| Compound | Space group | Functional | Remark | Formation energy [eV per atom] |
|---|---|---|---|---|
| tetragonal Bi1 In4 Ni1 | P4/mmm | BEEF-vdW | - | 0.00 |
| hexagonal Au2 Cu3 In1 | P-62m | PBEsol | - | 0.00 |
| rhombohedral Li2 Na1 Sb1 | R3m | SG4 | - | -0.46 |
| tetragonal Cd4 S1 Se2 Te1 | I-42m | rVV10 | doubtful: it includes the strain energy of another functional's geometry | -0.54 |
| HfAuCu4 | F-43m | PET-OMat-S (machine-learned potential) | - | -0.27 |
| orthorhombic Co1 Cr1 Cu1 S4 | P222 | rVV10 | - | -0.52 |
| In7P2As3Sb2 | R3m | PET-MAD-S 1.6 (machine-learned potential) | - | -0.31 |
| V3In | Cmmm | r2SCAN | - | 0.14 |